Computed values

When SrO3 (space group Aea2) is calculated with r²SCAN+D4 (remark: without LO-TO splitting), the highest-frequency Γ mode without LO–TO splitting is 920 cm-1.
We ran MACE-MPA-0 (machine-learned potential) on MgY3O (space group Pm-3m) (lattice fixed to that of MgSc3O) (remark: without LO-TO splitting) and found that its highest-frequency Γ mode without LO–TO splitting is 526 cm-1.
We ran r²SCAN+rVV10 on VSnS2Se2 (space group P-3m1) (remark: without LO-TO splitting) and found that its highest-frequency Γ mode without LO–TO splitting is 372 cm-1.
We ran DFT-HSE06 on CsCdBiCl6 (space group P312) (remark: without LO-TO splitting) and found that its highest-frequency Γ mode without LO–TO splitting is 250 cm-1.